Calculated properties

Sr5Nb4O15 [P-3c1] by DD-RSH-CAM with spin-orbit coupling -> theoretical excess of the least direct gap over the band gap by DD-RSH-CAM 0.02 eV
Ag2CdSiTe4 [I-42m] by DD-RSH-CAM with spin-orbit coupling -> theoretical excess of the least direct gap over the band gap by DD-RSH-CAM 0.00 eV
Li4TiS4 [I-42m] by DD-RSH-CAM -> theoretical excess of the least direct gap over the band gap by DD-RSH-CAM 0.45 eV
AgMgGaTe3 [C222_1] by DD-RSH-CAM with spin-orbit coupling -> theoretical excess of the least direct gap over the band gap by DD-RSH-CAM 0.00 eV
GaP by DD-RSH-CAM with spin-orbit coupling -> theoretical excess of the least direct gap over the band gap by DD-RSH-CAM 0.58 eV
ZnAlAsS [Pmm2] by DD-RSH-CAM with spin-orbit coupling -> theoretical excess of the least direct gap over the band gap by DD-RSH-CAM 0.14 eV